1. β-Si3N4(0001) with 6.0 F and 6.0 NH per nm², recoil ejection of SiF from the surface, kick along the outward normal to the group SiF as a whole, which has 3 Si-N bonds to the surface and whose Si lies 1.28 Å below the highest atom, 1.50 nm² cell at 0 K, one trajectory after a recoil of 21.86 eV: r2SCAN molecular dynamics out-of-plane translational kinetic energy of the SiF group at time 5.73 fs 19.37 eV, out-of-plane translational kinetic energy of the SiF group at time 11.63 fs 14.99 eV, out-of-plane translational kinetic energy of the SiF group at time 19.05 fs 10.27 eV, out-of-plane translational kinetic energy of the SiF group at time 27.44 fs 6.91 eV, out-of-plane translational kinetic energy of the SiF group at time 37.19 fs 4.33 eV, out-of-plane translational kinetic energy of the SiF group at time 52.19 fs 1.95 eV